Computed values

According to WC, the (110) surface of AgCd (Pm-3m) (11.7 Å film) has a work function of 4.5 eV. At the PBEsol level, the (0001) surface of MoPb2 (P6222) (12.6 Å film) (remark: doubtful: the cell's symmetry or starting geometry may have kept it from a lower structure) shows a work function of 4.2 eV. According to LDA, a (0 0 1)-oriented surface of NbPSe (Immm, No. 71) (12.4 Å thick film) has a work function of 5.2 eV. According to LDA, a (0 0 1)-oriented surface of Co2Ni3 (Immm, No. 71) (18.4 Å thick film) has a work function of 4.3 eV. At the PBE level, Al on the Sn site (AlSn) in a sheet of TiSn2Se6 (1-in-6 replacement) shows a work function of 5.9 eV. At the PBE level, a (1 0 0)-oriented surface of VReSi4 (C2/m, No. 12) (7.7 Å thick film) shows a work function of 4.4 eV. At the r²SCAN level, a nanosheet of TiSnSe4 (P2/m, No. 10) (4-layer) shows a work function of 6.0 eV. According to PBE, a (0 1 0)-oriented surface of Nb2WMo (Cmmm, No. 65) (9.1 Å thick film) has a work function of 4.5 eV. According to PBE, a thin (010)-oriented layer of BaScGeSi (around 8 Å in thickness, indices relative to the ordered structure's axes) has a work function of 3.3 eV. At the r²SCAN level, the (001) surface of monoclinic CuF2 (P21/c) (4.7 Å film) shows a work function of 7.7 eV. According to PBE, a nanosheet of PtSeTe (remark: doubtful) has a work function of 5.0 eV. At the PBEsol level, a (1 0 0)-oriented surface of Au3In (I4/mmm, No. 139) (8.3 Å thick film) shows a work function of 4.8 eV. According to PBE, a (11-20)-oriented surface of HfZr (P-6m2, No. 187) (4.8 Å thick film) has a work function of 3.3 eV. At the PBE level, a (1 0 0)-oriented surface of Ru3RhCo2Al6 (P2/m, No. 10) (18.6 Å thick film) shows a work function of 4.6 eV. At the optB88-vdW level, the (110) surface of VNiSi (F-43m) (9.7 Å film) shows a work function of 4.9 eV. According to LDA, the (001) surface of Ni3Al4 (C2/m) (9.1 Å film) has a work function of 4.7 eV. At the PBE level, a nanosheet of YCI shows a work function of 4.4 eV. According to PBE, a (1 0 0)-oriented surface of HfWO4 (Pmn21, No. 31) (9.1 Å thick film) has a work function of 2.9 eV. According to LDA, a thin (100)-oriented layer of TaWMo (approximately 8 Å thick, indexed in the ordered unit cell, with Ti on the outermost Mo sites) has a work function of 3.3 eV. At the r²SCAN level, the (010) surface of MnP-type CrP (Pnma) (6.0 Å film) (remark: doubtful) shows a work function of 4.6 eV. At the PBE level, a thin (101)-oriented layer of Ni2TlS2 (film thickness ~7 Å) shows a work function of 4.8 eV. At the PBE+D4 level, a (1 1 0)-oriented surface of Li2AgAl (F-43m, No. 216) (6.6 Å thick film) shows a work function of 3.7 eV. At the PBEsol level, the (110) surface of β-LiAl (Fd-3m) (4.5 Å film) shows a work function of 3.7 eV. At the PBE level, a thin (0001)-oriented layer of elemental lead (Pb) (around 12 angstroms thick, outermost lead swapped out for cadmium) shows a work function of 3.7 eV. At the PBE level, a thin (110)-oriented layer of CoTi (film thickness ~8 Å) shows a work function of 4.1 eV. According to PBE, a (0 0 1)-oriented surface of Zintl phase sodium thallide (15.0 Å thick film) has a work function of 2.6 eV. According to rev-vdW-DF2, a (0 1 0)-oriented surface of TaNbN2 (Pmc21, No. 26) (17.2 Å thick film) has a work function of 4.2 eV. According to LDA, a (0001)-oriented surface of elemental magnesium (Mg) (R-3m, No. 166) (13.0 Å thick film) has a work function of 3.8 eV. Experiment gives Mg (hcp, P63/mmc) a work function of 3.86 eV ((0001) face). At the r²SCAN level, a (11-20)-oriented surface of NaMoO2 (R-3m, No. 166) (4.2 Å thick film) shows a work function of 2.2 eV. At the PBE level, a (0 0 1)-oriented surface of B1 hafnium(III) nitride (6.7 Å thick film) shows a work function of 2.2 eV. As measured, HfN (Fm-3m) has a work function of 3.7 eV. At the vdW-DF-C09 level, a (1 0 0)-oriented surface of TaNb3V2C6 (C2/m, No. 12) (13.8 Å thick film) shows a work function of 4.1 eV. At the r2SCAN+rVV10 level, a (100) film of AlSb (about 14 Å thick) shows a work function of 4.2 eV.